monoclinic NaHoNiWO6 in P21 | DFT-HSE06 (remark: 4f moments left out) | magnitude of the largest Ni magnetic moment within atomic spheres: 1.72 Bohr magnetons
tetragonal Tl2ZnSnTe4 in I-42m | r²SCAN+rVV10 | centre of gravity of the occupied Sn 5s states with respect to the top of the valence band: -7.99 eV | Sn 5p electron count per atom (filled states): 2.3 | Te 5s electron count per atom (filled states): 1.8 | centre of gravity of the occupied Te 5s states with respect to the top of the valence band: -10.83 eV | Te 5p electron count per atom (filled states): 4.5 | centre of gravity of the occupied Te 5p states with respect to the top of the valence band: -2.19 eV
tetragonal LiNbPt6 in P4/mmm | DFT-r2SCAN | Im ε_inter at ħω = 3 eV: 25 | Im ε_inter at ħω = 5 eV: 7.0
NaMnBO3 in C2/c | r²SCAN+U | abs(CQ) for Mn: 17.7 MHz | highest-frequency Mn NQR line: 4.84 MHz | zz component of the B electric-field-gradient tensor in its principal axis system: 2.66 ×10²¹ V/m² | ηQ(B): 0.03 | abs(CQ) for B: 2.61 MHz | highest-frequency B NQR line: 1.30 MHz
monoclinic SrYAgTe3 in P21/m | r²SCAN+rVV10 shifted to the HSE06 gap | refractive index (589 nm, 23° from c): 3.12 | real part of the refractive index at 589 nm with the electric field 37° off the a axis: 3.18 | b-axis refractive index at 589 nm: 3.20
triclinic Mn(PO4)F in P-1 | r²SCAN+U | zz component of the P electric-field-gradient tensor in its principal axis system: -0.67 ×10²¹ V/m² | ηQ(P): 0.63 | zz component of the F electric-field-gradient tensor in its principal axis system: 17.2 ×10²¹ V/m² | ηQ(F): 0.45
orthorhombic ZrPt6Zn5 in Cmmm | DFT-r2SCAN | atomic volume: 14.9 Å^3/atom
tetragonal SrScCu2 in P4/mmm | DFT-r2SCAN | atomic volume: 21.2 Å^3/atom
tetragonal NaPuMoO4(SO4) in I-4 | DFT-r2SCAN | formation enthalpy: -2.32 eV atom⁻¹
Ba2Ru4Ge3As in Amm2 | DFT-r2SCAN | PDOS(EF) of barium 5d orbitals per eV per atom of Ba: 0.40 | PDOS(EF) of ruthenium 4d orbitals per eV per atom of Ru: 0.75 | PDOS(EF) of germanium 4s orbitals per eV per atom of Ge: 0.050 | PDOS(EF) of germanium 4p orbitals per eV per atom of Ge: 0.25 | PDOS(EF) of arsenic 4s orbitals per eV per atom of As: 0.036 | PDOS(EF) of arsenic 4p orbitals per eV per atom of As: 0.24
orthorhombic SrPdSn in Pnma | DFT-r2SCAN | volume-normalized absorption cross section of a small nanosphere in water (400–700 nm): 23 μm²/μm³ | volume-normalized absorption cross section of a small nanosphere in water (700–1350 nm): 7.2 μm²/μm³
triclinic W6Mo5Fe in P-1 | DFT-r2SCAN | formation enthalpy: 0.06 eV atom⁻¹
orthorhombic ZrPdPt4 in Cmcm | DFT-r2SCAN | atomic volume: 15.9 Å^3/atom
monoclinic Hg2PuO5 in C2/c | DFT-r2SCAN | E_hull: 82 meV/atom | energy of cohesion: 3.76 eV atom⁻¹ | ρ_calc: 9.59 g/cc | ΔEf with SOC: -1.510 eV atom⁻¹
hexagonal CsNp3O9 in P6/mmm | DFT-r2SCAN | electron DOS effective mass: 4.5 m₀ | effective density of states in the conduction band at 300 K: 2.4e+20 per cm³ | energy of the next same-spin conduction band above the lowest conduction band: 0.01 eV | hole effective mass mp*: 19 m₀ | hole density-of-states effective mass: 9.7 m₀ | effective valence band density of states (300 K): 7.5e+20 per cm³
Ti4GeSb2 in I4/mcm | DFT-r2SCAN | total magnetic moment per atom: 0.00 μ_B/atom
tetragonal K3ReO4 in I-42m | r²SCAN shifted to the HSE06 gap | RI (long-wavelength limit): 1.84 | electronic dielectric constant: 3.38 | real refractive index (589 nm): 1.89 | birefringence Δn at long wavelengths: 0.125 | 589 nm birefringence: 0.133 | Abbe number: 21
BaPd4In6 in I-42m | DFT-r2SCAN | ωp: 3.02 eV | rms Fermi velocity ⟨v_F²⟩^(1/2): 3.74 ×10⁵ m/s | resistivity–mean free path product (ρλ): 21.8 ×10⁻¹⁶ Ω m² | minimum plasma frequency: 2.85 eV | maximum Drude plasma frequency: 3.09 eV | product of resistivity and electron mean free path along the most favourable axis: 20.8 ×10⁻¹⁶ Ω m²
PtRhS4 in C2/m | r²SCAN+rVV10 | volume-normalized absorption cross section of a small nanosphere in water (400–700 nm): 11 μm²/μm³ | volume-normalized absorption cross section of a small nanosphere in water (700–1350 nm): 6.8 μm²/μm³
hexagonal LaPd6Sb4 in P-6m2 | DFT-r2SCAN | width of the photon-energy range with hyperbolic dispersion: 0.00 eV | average interband ε₂ between 800 and 2500 nm: 43
tetragonal CoGe4 in I4/mmm | DFT-r2SCAN (remark: metallic, and in good metals electrons carry most of the heat) | ratio of bulk modulus to shear modulus: 1.66 | P-wave velocity VP: 5.09 km/s | sound velocity vT (shear mode): 2.94 km/s | mean sound velocity vm: 3.27 km/s | θD: 382 K | minimum lattice thermal conductivity κ_min: 0.94 W/mK
cubic Mg31ZnO32 in Pm-3m | DFT-r2SCAN | hydrostatic pressure coefficient of the energy gap: 53.4 meV/GPa | theoretical V(dE_g/dV): -8.95 eV | bulk modulus of elasticity: 168 GPa
monoclinic silver antimony selenide (AgSbSe2) in C2/c | DFT-r2SCAN | electron DOS effective mass: 0.83 m₀ | effective density of states in the conduction band at 300 K: 1.9e+19 per cm³ | ΔE to next CB: 0.00 eV | hole effective mass mp*: 0.26 m₀ | hole density-of-states effective mass: 0.76 m₀ | effective valence band density of states (300 K): 1.7e+19 per cm³
Hf2SnN MAX phase | DFT-r2SCAN | volume-normalized absorption cross section of a small nanosphere in water (400–700 nm): 14 μm²/μm³ | volume-normalized absorption cross section of a small nanosphere in water (700–1350 nm): 5.2 μm²/μm³